Simulation summary

Within r²SCAN+rVV10, the reaction Hf-O + H2S → Hf-SH + H-O of one molecule with one Hf-O bond in HfSiO₄ glass (at one 2 Å bond picked for a low transition state, with the attacked Hf bonded to 6 O, and the leaving O to 1 Si and 1 Hf at an angle of 164° to the bond, with the molecule beside it, before it reacts) (remark: a learned potential made the glass; other bonds change too) is found to have a Bader charge of the attacked Hf of 2.66 e, a Bader charge of the leaving O of -1.50 e, a Bader charge of the molecule's S of -0.28 e and a Bader charge of the transferred H of 0.08 e. Within r²SCAN+rVV10, the reaction Hf-O + H2S → Hf-SH + H-O of one molecule with one Hf-O bond in amorphous HfO2 (at one 2.28 Å bond picked as typical, with the attacked Hf bonded to 8 O, and the leaving O to 4 Hf at angles of 90°, 97° and 100° to the bond, in the product) (remark: a learned potential made the glass; other bonds change too; the molecule falls apart with no barrier) is found to have a Bader charge of the attacked Hf of 2.56 e, a Bader charge of the leaving O of -1.38 e, a Bader charge of the molecule's S of -0.66 e and a Bader charge of the transferred H of 0.63 e. The reaction Hf-N + HCl → Hf-Cl + H-N of one molecule with one Hf-N bond in amorphous Hf2Si2O5N2 (at one 2.17 Å bond picked as typical, with the attacked Hf bonded to 3 N and 5 O, and the leaving N to 1 Si and 3 Hf at angles of 90°, 109° and 125° to the bond, before the molecule comes) was studied in r²SCAN+rVV10 (remark: a learned potential made the glass), where its Bader charge of the attacked Hf equals 2.52 e and its Bader charge of the leaving N equals -1.97 e. Within r²SCAN+rVV10, the reaction Hf-O + NH3 → Hf-NH2 + H-O of one molecule with one Hf-O bond in amorphous La2Hf2O7 (at one 1.99 Å bond picked for a low product, with the attacked Hf bonded to 5 O, and the leaving O to 2 Hf and 2 La at angles of 95°, 124° and 127° to the bond, in the product) (remark: a learned potential made the glass; other bonds change too; the attacked bond doesn't fully break) is found to have a Bader charge of the attacked Hf of 2.57 e, a Bader charge of the leaving O of -1.38 e, a Bader charge of the molecule's N of -1.44 e and a Bader charge of the transferred H of 0.62 e. Within r²SCAN+rVV10, the reaction Hf-O + NH3 → Hf-NH2 + H-O of one molecule with one Hf-O bond in HfAl₂O₅ glass (at one 1.96 Å bond picked for a low product, with the attacked Hf bonded to 6 O, and the leaving O to 2 Hf at an angle of 139° to the bond, with the molecule beside it, before it reacts) (remark: a learned potential made the glass; other bonds change too) is found to have a Bader charge of the attacked Hf of 2.62 e, a Bader charge of the leaving O of -1.25 e, a Bader charge of the molecule's N of -1.31 e and a Bader charge of the transferred H of 0.43 e.